{"formula": "Ti4GaN2", "sg": "Cmcm, no. 63", "case": "isolated Ir impurity", "xc": "r²SCAN", "heat of solution of Ir on Ga's site [eV]": -1.01, "heat of solution of Ir on Ga's site at saturation [eV]": 0.43, "change of volume by one atom of Ir on Ga's site [Å³]": 0.7}